NbNi2Pt8 (C2/m) by r²SCAN → net spin moment 0.26 μB per atom
Cs2LiPuCl6 (Fm-3m) by r2SCAN+U → net spin moment 0.50 μB per atom
Gd2Pd2Cd (P4/mbm) by r²SCAN → net spin moment 0.00 μB per atom
LiGa4VO8 (C2/m) by r2SCAN+U → net spin moment 0.00 μB per atom
Na6AmO6 (R-3) by r²SCAN → net spin moment 0.00 μB per atom
Zr5Fe (C2/m) by r²SCAN → net spin moment 0.00 μB per atom
Zr2V12P7 (P-6) by r²SCAN → net spin moment 0.03 μB per atom
Sr3TiVO7 (I4mm) by r2SCAN+U → net spin moment 0.00 μB per atom
Ba3Ag2Si4 (C2/m) by r²SCAN → net spin moment 0.04 μB per atom
BaNi3(CO3)4 (R32) by r2SCAN+U → net spin moment 0.00 μB per atom
CrPd6Bi (P4/mmm) by r²SCAN → net spin moment 0.00 μB per atom
MgRh8 (I4/mmm) by r²SCAN → net spin moment 0.36 μB per atom